First-principles data

At the HSE06 level, interstitial platinum in melt-quenched amorphous Zr33.33O66.67 (⟨…⟩ over sites) (remark: this method failed its lab check; a learned potential made the glass) shows an effective electron–electron correlation energy U (charge state +2) of 2.30 eV, an effective electron–electron correlation energy U (charge state +1) of -0.97 eV and an effective electron–electron correlation energy U (charge state 0) of 2.10 eV.